A15 Mo3Ga [Pm-3n] (+1.5% uniaxial strain along [001]) was studied in LDA, where its computed band gap equals 0.00 eV. Experiment gives unstrained Mo3Ga (A15, Pm-3n) a band gap of 0 eV (a metal, no gap).